Computed values

formula  space group  system  experimental value  method  remark  result
beta-Si3N4  P63/m  at 20 GPa  Si3N4 (β, P63/m) at ambient pressure: static permittivity = 7.9 (ceramic, 298 K)  PBEsol  -  static dielectric constant ε_0 8
tantalum niobium nitride TaNbN2  P-6m2  at 3 GPa  -  PBEsol  -  total DOS at the Fermi energy 0.184 states/eV per atom; mean Fermi speed 4.722 10⁵ m/s
magnesium zinc oxide MgZnO2  P-4m2  -  Mg0.5Zn0.5O (alloy): band gap = 4.5 eV (film)  HSE03  -  calculated band gap 3.5 eV
molybdenum selenide MoSe2  -  atomically thin sheet  -  PBEsol  -  E_vac − E_CBM 3.9 eV
In2PAs  P-4m2  at 2 GPa  -  PBEsol  -  V/N 26 Å³ per atom
Ba3Si6N2O12  P-3  +2% uniaxial strain along [1-100]  -  PBE  -  electron band mass 0.48 m_0
GeSiO4  F-43m  on the lattice of HfSiO4  -  RPBE  -  softest optical mode frequency at q = 0 (negative if unstable) 96.53 cm⁻¹
strontium zirconium titanium oxide Sr2ZrTiO6  I4/m  +1% uniaxial strain along [001]  -  r2SCAN  without LO-TO splitting  maximum zone-center phonon frequency (no LO-TO splitting) 812 cm⁻¹
InSb3S6  R3m  -  -  PET-OMAD-S+D3(BJ) (machine-learned potential)  -  G_VRH 23.07 GPa; isotropic Young's modulus in the Voigt–Reuss–Hill (VRH) scheme 59.59 GPa; VRH Poisson's ratio 0.291
indium gallium nitride InGa2N3  P63/mcm  -  -  LDA  -  V/N 16 Å³ per atom
tantalum molybdenum tungsten silicide Ta2MoWSi8  C222  -  -  WC  -  D(E) averaged from about 0.4 eV below to about 0.4 eV above E_F 0.373 states/eV per atom
yttrium indium gallium oxide Y2InGaO6  P-6m2  +2% uniaxial strain along [1-100]  -  HSE06@PBE  -  calculated band gap 3.8 eV
In3PAsSb  Imm2  +0.75% biaxial strain in the (001) plane  -  PBE  -  maximum distance from As to its first-shell neighbors 2.691 Å; out-of-plane strain normal to (001) -0.798 %
SiSbAsO7  P63  -  -  r2SCAN+rVV10  -  electron band mass 0.49 m_0
W3MoO12  I4mm  at 4 GPa  -  WC  -  calculated smallest valence-to-conduction band gap at the same k-point 0.346 eV
TaNbMo2As4  Pm  -3.6% biaxial strain in the (001) plane  -  PBE  -  maximum distance from Ta to its first-shell neighbors 2.777 Å; out-of-plane strain normal to (001) 3.639 %
LuCo6Ge6  P6/mmm  -  -  PBEsol  -  calculated band gap 0.0 eV
tin silicide Sn2Si  P3m1  -  -  GFN1-xTB (tight binding)  -  V/N 30 Å³ per atom
Ba2Cu2CS  P-6m2  -  -  PBEsol  -  D(E) averaged from about 0.2 eV below to about 0.2 eV above E_F 0.320 states/eV per atom
Ca2H3NO6  P-62m  -  -  PBEsol  -  V/N 10 Å³ per atom
fluorite-type AuGa2  -  -  -  PET-MAD-S 1.6 (machine-learned potential)  -  bulk modulus B_0 88 GPa
Sn2SSe  -  sheet  -  AM05  -  ionization energy 4.5 eV
ZnGeCl6  -  sheet  -  PBEsol  -  ionization energy 7.6 eV
niobium tungsten titanium oxide NbWTi2O8  Pm  +2.4% biaxial strain in the (100) plane  -  PBEsol  -  maximum distance from O to its first-shell neighbors 2.080 Å; out-of-plane strain normal to (100) -3.097 %